- amorphous phase of InGaZnO4 (3 K/ps quench), O atom (bonded to 1 Ga and 2 Zn; 3.80 Å from the defect) at interstitial H (charge -1; as a hydroxyl; nearest metals Ga at 2.6 Å, Ga at 2.6 Å, Zn at 3.1 Å, Zn at 3.1 Å and Zn at 3.2 Å): DFT (r2SCAN) (remark: not checked against measurements; a learned potential made the glass; metals trap two of the electrons, and in HSE06 such forms are almost never as stable as charge +1; includes a lasting rearrangement of the glass; without the cell's charged background, about 0.2 eV higher per unit of positive charge; with the core hole its sign may differ) O 1s XPS binding energy shift (initial-state approximation) referenced to the mean of all O sites in the defect-free film 0.09 eV, change in the atom's initial-state O 1s binding energy on introducing the defect -0.07 eV